Relaxed structures from a DFT study of these cases, among others:
- the reaction Hf(OCH3)* + F* + CH3OH(g) → Hf(OCH3)2* + HF(g) at the added Hf atom (originally bonded to 6 F) on HfF4(100) with one added HfF4 unit
- the reaction Hf(OCH3)2* + 2 F* → HfF2(OCH3)2(g) at the added Hf atom (originally bonded to 6 F) on HfF4(100) with one added HfF4 unit
- the reaction Hf* + 4 F* → HfF4(g) at the added Hf atom (originally bonded to 6 F) on HfF4(100) with one added HfF4 unit
- the reaction Hf* + 4 F* + 2 CH3OH(g) → HfF2(OCH3)2(g) + 2 HF(g) at the added Hf atom (originally bonded to 6 F) on HfF4(100) with one added HfF4 unit
- the etch reaction HfF4(s) + 2 CH3OH(g) → HfF2(OCH3)2(g) + 2 HF(g) of bulk HfF4 (C2/c)
- the reaction Hf(OCH3)* + F* + Si(CH3)3(OCH3)(g) → Hf(OCH3)2* + SiF(CH3)3(g) at the added Hf atom (originally bonded to 6 F) on HfF4(100) with one added HfF4 unit
- the reaction Hf* + 4 F* + 2 Si(CH3)3(OCH3)(g) → HfF2(OCH3)2(g) + 2 SiF(CH3)3(g) at the added Hf atom (originally bonded to 6 F) on HfF4(100) with one added HfF4 unit
- the added Hf atom (originally bonded to 6 F) carrying 1 OCH3 (the surface has 1 F fewer) on HfF4(100) with one added HfF4 unit

They can include metastable forms and reference structures, such as a clean host or a free molecule. Learned potentials proposed many of the starting structures, and made any amorphous part.

A slab (C2F130H6Hf33O2), relaxed in r2SCAN+rVV10 with the first 54 atoms held:
173
Lattice="12.5099 0 0 -3.1301 12.1119 0 0 0 35" pbc="T T F"
F 6.862 3.337 6
F -0.847 4.198 6.009
F -0.958 9.393 6
F 3.844 10.254 6.009
F 12.185 1.041 6.611
F 3.534 3.062 6.595
F 4.365 7.097 6.611
F 8.224 9.118 6.595
F 9.27 5.714 6.898
F 1.45 11.769 6.898
F 7.005 0.626 7.086
F -0.815 6.682 7.086
F 9.272 3.13 7.294
F 1.452 9.186 7.294
Hf 7.364 2.529 7.61
Hf 10.753 4.718 7.566
Hf -0.456 8.585 7.61
Hf 2.933 10.774 7.566
F 1.586 2.205 8.095
F 6.276 8.261 8.095
F 4.196 5.037 8.199
F 8.885 11.093 8.199
F 5.468 2.561 8.308
F 10.158 8.617 8.308
F 11.482 2.902 8.389
F 3.661 8.958 8.389
Hf -0.117 1.059 8.47
Hf 3.429 3.119 8.461
Hf 4.573 7.115 8.47
Hf 8.118 9.175 8.461
F 7.421 4.031 8.985
F -0.319 5.206 9.028
F -0.399 10.087 8.985
F 4.371 11.262 9.028
F 1.973 4.347 9.243
F 6.662 10.404 9.243
F 10.512 0.708 9.254
F 3.602 1.217 9.28
F 8.157 1.512 9.276
F 6.129 6.044 9.302
F 2.691 6.764 9.254
F 8.292 7.274 9.28
F 0.337 7.568 9.277
F -1.691 12.1 9.302
F 9.638 5.04 9.384
F 1.818 11.096 9.384
F 0.243 1.979 10.409
F 4.248 3.604 10.396
Hf 7.881 5.522 10.368
Hf 1.084 5.927 10.354
F 4.932 8.034 10.409
F 8.938 9.661 10.396
Hf 0.06 11.578 10.368
Hf 5.774 11.983 10.354
F 7.173 0.313 11.416
F 6.292 4.59 11.419
F 2.772 5.387 11.429
F -0.667 6.4 11.4
F 0.857 9.903 11.362
F 5.283 10.25 11.449
F -1.524 10.658 11.424
F 7.441 11.436 11.423
F 4.647 0.388 11.52
F 2.283 0.939 11.497
F 9.47 1.521 11.508
F 8.688 3.923 11.468
F 0.604 4.205 11.473
F 9.357 6.432 11.512
F 6.975 6.972 11.52
F 1.62 7.544 11.546
F -0.03 0.391 12.284
Hf 0.914 2.268 12.332
Hf 4.389 4.419 12.316
F 4.698 6.43 12.332
Hf 5.603 8.328 12.334
Hf 9.063 10.482 12.304
F 2.794 3.078 12.385
F 7.471 9.126 12.356
F 5.193 2.571 12.72
F 3.611 8.586 12.745
F 9.861 8.627 12.742
F 11.44 2.583 12.779
F 2.604 10.794 12.905
Hf 5.98 0.706 13.122
F 7.571 2.044 13.067
Hf 9.425 2.86 13.131
Hf 10.655 6.773 13.124
Hf 1.613 8.963 13.078
F 10.329 4.759 13.164
F -0.266 8.161 13.17
F 0.308 10.433 13.728
F -0.11 5.763 13.789
F 5.663 4.762 13.947
F 5.58 9.695 13.932
F -2.187 10.847 13.912
F 9.702 0.929 14.004
F 1.584 1.139 13.958
F 0.978 3.562 14.004
F 8.03 4.18 13.976
F 3.158 4.914 14.022
F 8.659 6.591 13.957
F 6.271 7.29 14.043
F 7.852 10.927 13.973
F 4.138 0.553 14.052
F 1.917 7.142 14.102
F 4.407 11.834 14.08
F 2.388 9.477 15.005
Hf -0.662 11.693 15.033
F 6.177 1.557 15.054
F 10.042 3.126 15.075
Hf 1.401 5.308 15.057
Hf 7.158 5.693 15.078
F -1.764 7.314 15.063
Hf 6.146 11.298 15.122
F -0.923 9.677 15.667
F -0.269 4.375 16.034
F 2.812 1.349 16.07
F 8.868 5.165 16.149
F 6.978 9.673 16.088
F 6.717 3.932 16.232
F 5.384 6.066 16.152
F 0.413 6.713 16.155
F 4.531 10.443 16.236
F 0.975 11.263 16.239
F 8.434 0.759 16.267
F 2.157 3.874 16.407
F 2.792 6.272 16.377
F 7.553 7.214 16.441
F -2.202 11.842 16.391
F 7.635 12.038 16.383
Hf 6.966 2.011 16.966
Hf 10.449 4.098 16.977
Hf -0.917 8.072 17.042
F 1.112 8.797 17.029
Hf 2.57 10.193 16.969
F 11.317 2.19 17.089
F 6.201 0.061 17.241
F 4.932 2.37 17.15
F 9.606 8.488 17.208
F 10.773 6.1 17.299
F 8.745 2.966 17.391
F 3.636 8.484 17.514
Hf 3.021 2.579 17.784
Hf 4.19 6.521 17.811
Hf 12.107 0.45 17.912
F 1.06 1.939 17.924
Hf 7.59 8.721 17.912
F 4.077 4.524 17.972
F -0.862 9.963 18.047
F 8.578 10.542 18.177
F 3.388 0.692 18.428
F 5.964 7.238 18.378
F 6.132 9.776 18.587
F 10.717 4.02 18.836
F -0.399 7.582 18.799
F 6.84 2.005 18.851
O 1.801 10.474 18.876
H 3.894 10.518 19.138
F 10.952 0.782 19.35
F -2.06 11.931 19.295
F 3.339 6.617 19.485
F 8.298 8.002 19.509
F 2.756 3.038 19.59
C 2.969 10.731 19.703
Hf -0.169 11.067 19.674
H 2.986 11.772 20.019
H 2.955 10.054 20.557
O -0.674 9.716 20.853
F 3.829 0.063 20.964
H -0.637 7.73 21.329
H 10.287 8.518 21.457
C -1.152 8.643 21.628
H -0.97 8.846 22.685

A slab (C2F130H6Hf33O2), relaxed in r2SCAN+rVV10 with the first 54 atoms held:
173
Lattice="12.5099 0 0 -3.1301 12.1119 0 0 0 35" pbc="T T F"
F 6.862 3.337 6
F -0.847 4.198 6.009
F -0.958 9.393 6
F 3.844 10.254 6.009
F 12.185 1.041 6.611
F 3.534 3.062 6.595
F 4.365 7.097 6.611
F 8.224 9.118 6.595
F 9.27 5.714 6.898
F 1.45 11.769 6.898
F 7.005 0.626 7.086
F -0.815 6.682 7.086
F 9.272 3.13 7.294
F 1.452 9.186 7.294
Hf 7.364 2.529 7.61
Hf 10.753 4.718 7.566
Hf -0.456 8.585 7.61
Hf 2.933 10.774 7.566
F 1.586 2.205 8.095
F 6.276 8.261 8.095
F 4.196 5.037 8.199
F 8.885 11.093 8.199
F 5.468 2.561 8.308
F 10.158 8.617 8.308
F 11.482 2.902 8.389
F 3.661 8.958 8.389
Hf -0.117 1.059 8.47
Hf 3.429 3.119 8.461
Hf 4.573 7.115 8.47
Hf 8.118 9.175 8.461
F 7.421 4.031 8.985
F -0.319 5.206 9.028
F -0.399 10.087 8.985
F 4.371 11.262 9.028
F 1.973 4.347 9.243
F 6.662 10.404 9.243
F 10.512 0.708 9.254
F 3.602 1.217 9.28
F 8.157 1.512 9.276
F 6.129 6.044 9.302
F 2.691 6.764 9.254
F 8.292 7.274 9.28
F 0.337 7.568 9.277
F -1.691 12.1 9.302
F 9.638 5.04 9.384
F 1.818 11.096 9.384
F 0.243 1.979 10.409
F 4.248 3.604 10.396
Hf 7.881 5.522 10.368
Hf 1.084 5.927 10.354
F 4.932 8.034 10.409
F 8.938 9.661 10.396
Hf 0.06 11.578 10.368
Hf 5.774 11.983 10.354
F 7.174 0.332 11.418
F 6.291 4.59 11.42
F 2.77 5.385 11.431
F -0.666 6.397 11.401
F 0.864 9.907 11.364
F 5.278 10.253 11.45
F -1.518 10.652 11.421
F 7.438 11.434 11.423
F 4.659 0.385 11.508
F 2.286 0.937 11.502
F 9.46 1.518 11.518
F 8.686 3.914 11.461
F 0.605 4.205 11.473
F 9.352 6.428 11.52
F 6.974 6.97 11.521
F 1.625 7.546 11.54
F -0.028 0.387 12.268
Hf 0.913 2.27 12.332
Hf 4.388 4.418 12.319
F 4.695 6.429 12.332
Hf 5.605 8.326 12.334
Hf 9.067 10.481 12.299
F 2.797 3.075 12.391
F 7.472 9.125 12.35
F 5.203 2.571 12.728
F 3.612 8.588 12.744
F 9.86 8.627 12.737
F 11.44 2.582 12.777
F 2.602 10.794 12.925
Hf 5.98 0.7 13.122
F 7.568 2.049 13.124
Hf 9.425 2.866 13.131
Hf 10.654 6.776 13.131
Hf 1.613 8.957 13.073
F 10.337 4.76 13.155
F -0.267 8.162 13.154
F 0.319 10.418 13.743
F -0.114 5.77 13.797
F 8.037 4.214 13.948
F 5.657 4.76 13.95
F 5.593 9.68 13.933
F -2.175 10.843 13.905
F 4.098 0.566 13.994
F 9.729 0.942 14.014
F 1.548 1.139 13.959
F 0.977 3.57 14.005
F 3.154 4.917 14.025
F 8.672 6.602 13.983
F 6.268 7.276 14.044
F 7.862 10.926 13.966
F 4.453 11.826 14.024
F 1.913 7.144 14.098
F 2.409 9.458 15.015
Hf -0.657 11.704 15.024
F 6.15 1.427 15.097
F 10.027 3.147 15.075
Hf 1.397 5.313 15.065
Hf 7.155 5.686 15.082
F -1.747 7.341 15.064
Hf 6.158 11.301 15.107
F -0.901 9.709 15.692
F 2.814 1.382 16.021
F -0.279 4.385 16.033
F 6.975 9.68 16.079
F 6.727 3.862 16.176
F 8.839 5.156 16.181
F 5.395 6.021 16.179
F 0.418 6.723 16.166
F 4.504 10.441 16.192
F 1.042 11.303 16.184
F 8.428 0.733 16.268
F 2.148 3.89 16.424
F 2.805 6.295 16.365
F 7.535 7.222 16.436
F -2.187 11.866 16.39
F 7.645 12.044 16.371
Hf 2.577 10.193 16.948
Hf 6.967 1.982 16.991
Hf 10.444 4.098 16.982
F 1.119 8.813 17.038
F 11.326 2.198 17.077
F 4.932 2.341 17.135
Hf -0.922 8.086 17.062
F 9.597 8.483 17.2
F 10.762 6.103 17.294
F 6.251 0.016 17.39
F 8.752 2.937 17.392
F 3.623 8.506 17.568
Hf 3.026 2.558 17.767
Hf 4.182 6.519 17.82
Hf 12.108 0.454 17.911
F 1.062 1.956 17.934
Hf 7.581 8.728 17.909
F 4.068 4.514 17.966
F -0.9 9.944 18.08
F 8.576 10.546 18.167
F 3.357 0.635 18.322
F 5.95 7.239 18.382
F 6.12 9.783 18.555
F 10.714 4.016 18.84
F -0.368 7.552 18.794
F 1.712 10.492 18.795
F 6.807 2.11 18.867
F 10.935 0.8 19.33
F -2.084 11.948 19.305
F 3.322 6.565 19.487
F 8.285 8.005 19.506
F 2.856 2.94 19.607
Hf -0.185 11.102 19.71
O -0.676 9.702 20.85
O 3.707 0.166 20.973
H 5.254 1.481 21.257
H -0.577 7.723 21.346
H -2.181 8.468 21.487
C -1.112 8.627 21.639
C 4.361 1.114 21.769
H 3.695 1.957 21.959
H 4.654 0.665 22.721
H -0.923 8.842 22.694

A slab (C2F130H6Hf33O2), relaxed in r2SCAN+rVV10 with the first 54 atoms held:
173
Lattice="12.5099 0 0 -3.1301 12.1119 0 0 0 35" pbc="T T F"
F 6.862 3.337 6
F -0.847 4.198 6.009
F -0.958 9.393 6
F 3.844 10.254 6.009
F 12.185 1.041 6.611
F 3.534 3.062 6.595
F 4.365 7.097 6.611
F 8.224 9.118 6.595
F 9.27 5.714 6.898
F 1.45 11.769 6.898
F 7.005 0.626 7.086
F -0.815 6.682 7.086
F 9.272 3.13 7.294
F 1.452 9.186 7.294
Hf 7.364 2.529 7.61
Hf 10.753 4.718 7.566
Hf -0.456 8.585 7.61
Hf 2.933 10.774 7.566
F 1.586 2.205 8.095
F 6.276 8.261 8.095
F 4.196 5.037 8.199
F 8.885 11.093 8.199
F 5.468 2.561 8.308
F 10.158 8.617 8.308
F 11.482 2.902 8.389
F 3.661 8.958 8.389
Hf -0.117 1.059 8.47
Hf 3.429 3.119 8.461
Hf 4.573 7.115 8.47
Hf 8.118 9.175 8.461
F 7.421 4.031 8.985
F -0.319 5.206 9.028
F -0.399 10.087 8.985
F 4.371 11.262 9.028
F 1.973 4.347 9.243
F 6.662 10.404 9.243
F 10.512 0.708 9.254
F 3.602 1.217 9.28
F 8.157 1.512 9.276
F 6.129 6.044 9.302
F 2.691 6.764 9.254
F 8.292 7.274 9.28
F 0.337 7.568 9.277
F -1.691 12.1 9.302
F 9.638 5.04 9.384
F 1.818 11.096 9.384
F 0.243 1.979 10.409
F 4.248 3.604 10.396
Hf 7.881 5.522 10.368
Hf 1.084 5.927 10.354
F 4.932 8.034 10.409
F 8.938 9.661 10.396
Hf 0.06 11.578 10.368
Hf 5.774 11.983 10.354
F 7.174 0.333 11.418
F 6.29 4.59 11.421
F 2.769 5.385 11.431
F -0.666 6.397 11.401
F 0.865 9.908 11.366
F -1.517 10.652 11.421
F 7.437 11.435 11.424
F 4.659 0.385 11.508
F 2.287 0.937 11.503
F 9.459 1.518 11.52
F 8.685 3.914 11.462
F 0.605 4.205 11.473
F 9.351 6.429 11.52
F 6.974 6.97 11.522
F 1.625 7.546 11.54
F 5.277 10.253 11.45
F -0.029 0.387 12.267
Hf 0.913 2.27 12.332
Hf 4.387 4.418 12.318
F 4.695 6.429 12.331
Hf 5.605 8.326 12.334
F 7.472 9.125 12.35
Hf 9.067 10.482 12.298
F 2.797 3.075 12.393
F 5.203 2.571 12.728
F 3.613 8.588 12.745
F 9.86 8.627 12.736
F 11.44 2.582 12.777
F 2.601 10.794 12.929
Hf 5.98 0.7 13.122
F 7.568 2.049 13.131
Hf 9.425 2.866 13.132
Hf 10.654 6.776 13.13
Hf 1.614 8.956 13.074
F 10.336 4.761 13.155
F -0.266 8.161 13.152
F 0.321 10.415 13.748
F -0.115 5.77 13.798
F 8.037 4.216 13.946
F 5.655 4.76 13.95
F 5.594 9.679 13.933
F -2.174 10.844 13.905
F 4.094 0.567 13.99
F 9.732 0.943 14.015
F 1.544 1.141 13.96
F 0.975 3.57 14.005
F 3.153 4.918 14.026
F 8.673 6.602 13.985
F 6.267 7.276 14.043
F 7.863 10.926 13.966
F 4.456 11.825 14.022
F 1.913 7.143 14.097
F 2.411 9.457 15.017
Hf -0.657 11.707 15.023
F 6.146 1.418 15.099
F 10.027 3.148 15.076
Hf 1.395 5.313 15.065
Hf 7.154 5.685 15.081
F -1.748 7.35 15.06
Hf 6.159 11.302 15.105
F -0.903 9.715 15.697
F 2.816 1.385 16.021
F -0.28 4.386 16.037
F 6.975 9.683 16.078
F 6.726 3.856 16.172
F 8.833 5.154 16.183
F 5.395 6.018 16.181
F 0.417 6.727 16.16
F 4.504 10.44 16.192
F 1.045 11.307 16.183
F 8.428 0.732 16.267
F 2.146 3.89 16.425
F 2.803 6.296 16.367
F 7.532 7.222 16.433
F -2.185 11.869 16.392
F 7.646 12.048 16.37
Hf 2.577 10.194 16.948
Hf 6.968 1.98 16.992
Hf 10.441 4.102 16.986
F 1.115 8.818 17.037
F 11.324 2.203 17.091
F 4.933 2.337 17.141
Hf -0.925 8.088 17.057
F 9.593 8.482 17.2
F 10.756 6.108 17.283
F 6.253 0.014 17.395
F 8.753 2.936 17.394
F 3.618 8.506 17.573
Hf 3.027 2.556 17.768
Hf 4.181 6.518 17.819
Hf 12.108 0.453 17.913
F 1.063 1.953 17.94
Hf 7.578 8.728 17.907
F 4.067 4.513 17.962
F -0.909 9.934 18.089
F 8.574 10.547 18.165
F 3.353 0.631 18.322
F 5.949 7.243 18.379
F 6.12 9.786 18.556
F 10.708 4.041 18.846
F -0.357 7.538 18.78
F 1.707 10.493 18.797
F 6.814 2.109 18.867
F 10.936 0.795 19.335
F -2.085 11.94 19.307
F 3.331 6.558 19.492
F 8.279 8.008 19.506
F 2.861 2.941 19.608
Hf -0.186 11.097 19.714
O -0.669 9.688 20.85
O 3.685 0.171 20.979
H -0.882 7.67 21.114
H 5.283 1.337 21.511
C -1.101 8.605 21.631
C 4.269 1.102 21.847
H -2.179 8.676 21.79
H 3.681 2.022 21.851
H -0.593 8.618 22.598
H 4.315 0.696 22.86

A slab (C2F130H6Hf33O2), relaxed in r2SCAN+rVV10 with the first 54 atoms held:
173
Lattice="12.5099 0 0 -3.1301 12.1119 0 0 0 35" pbc="T T F"
F 6.862 3.337 6
F -0.847 4.198 6.009
F -0.958 9.393 6
F 3.844 10.254 6.009
F 12.185 1.041 6.611
F 3.534 3.062 6.595
F 4.365 7.097 6.611
F 8.224 9.118 6.595
F 9.27 5.714 6.898
F 1.45 11.769 6.898
F 7.005 0.626 7.086
F -0.815 6.682 7.086
F 9.272 3.13 7.294
F 1.452 9.186 7.294
Hf 7.364 2.529 7.61
Hf 10.753 4.718 7.566
Hf -0.456 8.585 7.61
Hf 2.933 10.774 7.566
F 1.586 2.205 8.095
F 6.276 8.261 8.095
F 4.196 5.037 8.199
F 8.885 11.093 8.199
F 5.468 2.561 8.308
F 10.158 8.617 8.308
F 11.482 2.902 8.389
F 3.661 8.958 8.389
Hf -0.117 1.059 8.47
Hf 3.429 3.119 8.461
Hf 4.573 7.115 8.47
Hf 8.118 9.175 8.461
F 7.421 4.031 8.985
F -0.319 5.206 9.028
F -0.399 10.087 8.985
F 4.371 11.262 9.028
F 1.973 4.347 9.243
F 6.662 10.404 9.243
F 10.512 0.708 9.254
F 3.602 1.217 9.28
F 8.157 1.512 9.276
F 6.129 6.044 9.302
F 2.691 6.764 9.254
F 8.292 7.274 9.28
F 0.337 7.568 9.277
F -1.691 12.1 9.302
F 9.638 5.04 9.384
F 1.818 11.096 9.384
F 0.243 1.979 10.409
F 4.248 3.604 10.396
Hf 7.881 5.522 10.368
Hf 1.084 5.927 10.354
F 4.932 8.034 10.409
F 8.938 9.661 10.396
Hf 0.06 11.578 10.368
Hf 5.774 11.983 10.354
F 6.284 4.601 11.417
F 2.77 5.405 11.446
F -0.677 6.391 11.386
F 5.295 10.246 11.434
F -1.531 10.645 11.384
F 7.442 11.443 11.44
F 7.187 0.301 11.457
F 4.698 0.395 11.469
F 2.296 0.926 11.509
F 9.456 1.536 11.494
F 8.664 3.919 11.471
F 0.613 4.207 11.476
F 9.353 6.435 11.507
F 6.977 6.976 11.519
F 1.603 7.58 11.504
F 0.835 9.961 11.458
F -0.021 0.39 12.286
Hf 0.922 2.255 12.347
Hf 4.387 4.423 12.312
Hf 5.611 8.332 12.322
Hf 9.092 10.485 12.31
F 2.793 3.082 12.371
F 4.693 6.439 12.354
F 7.483 9.133 12.367
F 5.199 2.583 12.725
F 3.612 8.627 12.678
F 9.869 8.623 12.749
F 11.439 2.587 12.764
F 2.538 10.798 13.028
Hf 5.934 0.703 13.138
F 7.563 2.028 13.139
Hf 9.419 2.854 13.116
F 10.31 4.755 13.146
Hf 10.651 6.765 13.114
Hf 1.62 8.932 13.106
F -0.258 8.116 13.16
F -0.132 5.74 13.763
F 3.977 0.553 13.863
F 5.68 4.769 13.939
F 8.651 6.582 13.948
F 5.588 9.703 13.904
F -2.062 10.854 13.853
F 9.739 0.912 13.954
F 1.567 1.172 13.992
F 0.974 3.575 14.006
F 8.039 4.171 13.997
F 1.985 7.034 13.955
F 6.276 7.299 14.041
F 0.339 10.25 14.016
F 7.916 10.932 13.999
F 3.194 4.851 14.056
F 4.398 11.828 14.064
Hf 1.408 5.324 15.01
F 2.536 9.226 15.03
F 6.053 1.509 15.091
F 10.076 3.125 15.051
Hf 7.156 5.695 15.067
F -1.791 7.311 15.066
Hf 6.158 11.31 15.067
Hf -0.643 11.728 15.143
F 1.468 11.436 15.809
F 0.455 6.892 15.95
F -1.162 9.737 15.891
F -0.258 4.487 16.037
F 7.007 9.672 16.03
F 8.384 0.813 16.13
F 2.911 1.48 16.059
F 5.371 6.093 16.129
F -2.473 12.085 16.083
F 6.685 3.919 16.237
F 8.865 5.161 16.156
F 4.584 10.42 16.204
F 2.129 3.922 16.417
F 2.761 6.302 16.368
F 7.542 7.207 16.431
F 7.48 12.076 16.447
Hf 10.457 4.091 16.944
Hf 2.636 10.237 16.863
Hf 6.971 2.009 16.97
F 11.412 2.238 17.011
Hf -0.911 7.998 17.047
F 0.956 9.111 16.968
F -0.386 11.539 17.247
F 4.944 2.265 17.315
F 8.777 2.937 17.335
F 10.781 6.087 17.312
F 9.596 8.345 17.301
F 6.38 0.033 17.385
F 3.537 8.496 17.585
Hf 12.092 0.464 17.822
Hf 3.018 2.695 17.791
F 4.177 4.525 17.849
Hf 4.181 6.548 17.774
F 1.142 1.856 17.909
Hf 7.584 8.75 17.872
F 8.651 10.538 18.033
F 5.927 7.336 18.321
F 0.085 7.279 18.516
F 6.163 9.881 18.516
F -1.05 9.463 18.656
F 10.693 3.988 18.807
O 1.822 10.584 18.802
F 6.943 2.077 18.866
F 3.463 1.054 19.055
F -2.113 11.894 19.218
F 10.921 0.81 19.254
Hf -0.169 11.157 19.258
F 2.452 3.506 19.4
H 3.837 10.511 19.395
F 3.477 6.496 19.513
F 8.184 8.106 19.547
C 2.866 10.83 19.788
H 2.921 11.895 20.016
H 2.644 10.244 20.678
O -0.028 10.968 21.118
C -0.051 10.856 22.519
H 0.705 10.14 22.844
H -1.033 10.508 22.842
H 0.154 11.828 22.971

A slab (C2F130H6Hf33O2), relaxed in r2SCAN+rVV10 with the first 54 atoms held:
173
Lattice="12.5099 0 0 -3.1301 12.1119 0 0 0 35" pbc="T T F"
F 6.862 3.337 6
F -0.847 4.198 6.009
F -0.958 9.393 6
F 3.844 10.254 6.009
F 12.185 1.041 6.611
F 3.534 3.062 6.595
F 4.365 7.097 6.611
F 8.224 9.118 6.595
F 9.27 5.714 6.898
F 1.45 11.769 6.898
F 7.005 0.626 7.086
F -0.815 6.682 7.086
F 9.272 3.13 7.294
F 1.452 9.186 7.294
Hf 7.364 2.529 7.61
Hf 10.753 4.718 7.566
Hf -0.456 8.585 7.61
Hf 2.933 10.774 7.566
F 1.586 2.205 8.095
F 6.276 8.261 8.095
F 4.196 5.037 8.199
F 8.885 11.093 8.199
F 5.468 2.561 8.308
F 10.158 8.617 8.308
F 11.482 2.902 8.389
F 3.661 8.958 8.389
Hf -0.117 1.059 8.47
Hf 3.429 3.119 8.461
Hf 4.573 7.115 8.47
Hf 8.118 9.175 8.461
F 7.421 4.031 8.985
F -0.319 5.206 9.028
F -0.399 10.087 8.985
F 4.371 11.262 9.028
F 1.973 4.347 9.243
F 6.662 10.404 9.243
F 10.512 0.708 9.254
F 3.602 1.217 9.28
F 8.157 1.512 9.276
F 6.129 6.044 9.302
F 2.691 6.764 9.254
F 8.292 7.274 9.28
F 0.337 7.568 9.277
F -1.691 12.1 9.302
F 9.638 5.04 9.384
F 1.818 11.096 9.384
F 0.243 1.979 10.409
F 4.248 3.604 10.396
Hf 7.881 5.522 10.368
Hf 1.084 5.927 10.354
F 4.932 8.034 10.409
F 8.938 9.661 10.396
Hf 0.06 11.578 10.368
Hf 5.774 11.983 10.354
F 7.171 0.31 11.435
F 6.286 4.587 11.405
F 2.777 5.402 11.429
F -0.668 6.372 11.413
F 0.839 9.956 11.44
F -1.53 10.654 11.421
F 7.458 11.456 11.423
F 4.662 0.39 11.509
F 2.284 0.923 11.512
F 9.455 1.534 11.485
F 8.677 3.918 11.455
F 0.609 4.207 11.463
F 9.352 6.44 11.519
F 6.967 6.958 11.518
F 1.609 7.562 11.523
F 5.291 10.258 11.455
F -0.01 0.387 12.335
Hf 0.919 2.268 12.337
Hf 4.388 4.421 12.304
Hf 5.601 8.327 12.334
F 7.466 9.124 12.311
Hf 9.074 10.479 12.309
F 2.787 3.08 12.35
F 4.689 6.44 12.37
F 5.172 2.569 12.728
F 11.44 2.578 12.74
F 3.6 8.624 12.716
F 9.856 8.625 12.752
F 2.531 10.808 13.027
Hf 5.955 0.715 13.138
F 7.562 2.056 13.103
Hf 9.433 2.856 13.107
F 10.351 4.75 13.109
Hf 10.659 6.765 13.121
F -0.268 8.133 13.121
Hf 1.602 8.947 13.114
F 9.732 0.926 13.938
F 5.701 4.74 13.908
F -0.172 5.798 13.916
F 5.584 9.663 13.943
F -2.157 10.833 13.943
F 4.063 0.518 14.014
F 1.606 1.201 14.007
F 0.949 3.609 13.964
F 8.075 4.197 13.951
F 3.197 4.844 14.018
F 8.728 6.59 14.006
F 1.946 7.049 14.023
F 6.351 7.28 14.011
F 0.247 10.294 13.967
F 7.852 10.863 13.959
F 4.428 11.841 14.014
F 10.101 3.142 15.045
F 2.299 9.31 15.03
F 6.104 1.518 15.075
Hf 1.461 5.299 15.07
Hf 7.16 5.656 15.056
F -1.719 7.467 15.069
Hf 6.139 11.324 15.071
Hf -0.692 11.748 15.118
F 5.383 6.09 16.037
F -0.214 4.465 16.095
F 8.934 5.186 16.134
F -1.078 9.908 16.124
F 8.428 0.812 16.169
F 2.943 1.314 16.209
F 6.765 3.906 16.176
F 0.544 6.829 16.195
F 6.902 9.703 16.169
F 4.533 10.51 16.196
F 7.651 12.047 16.211
F 2.139 3.714 16.296
F 1.019 11.264 16.254
F -2.361 12.089 16.277
F 2.853 6.055 16.379
F 7.562 7.141 16.463
Hf 6.984 2.002 16.999
F 11.421 2.26 17.042
Hf 10.476 4.099 16.953
Hf -0.893 8.06 16.986
F 3.549 8.33 17.033
Hf 2.634 10.175 16.979
F 9.569 8.539 17.105
F 6.198 0.101 17.263
F 4.968 2.508 17.262
F 10.864 6.141 17.336
F 0.953 8.976 17.328
F 8.794 2.974 17.362
Hf 3.037 2.647 17.809
Hf 4.338 6.554 17.829
Hf 7.678 8.651 17.808
Hf 11.896 0.466 17.955
F 1.122 1.899 17.986
F 5.731 8.226 18.122
F 3.676 4.549 18.164
F 8.197 10.518 18.306
F 10.08 0.606 18.565
F 5.911 5.759 18.586
F 3.388 0.851 18.734
F 10.787 4.037 18.818
F 2.835 10.142 18.841
F -2.06 11.593 18.758
F 6.935 2.039 18.876
F -1.008 8.198 18.851
F 3.307 6.918 19.372
F 8.131 7.896 19.461
O 2.588 2.804 19.833
O -0.273 1.061 19.947
H 1.201 4.358 20.035
Hf 1.818 0.824 20.228
H 10.323 1.58 20.528
C 2.112 3.989 20.515
H 2.882 4.755 20.476
C 11.341 1.699 20.887
H 11.585 2.758 20.958
F -0.419 11.445 20.957
H 1.894 3.723 21.546
H 11.466 1.227 21.859
F 1.47 1.51 21.971
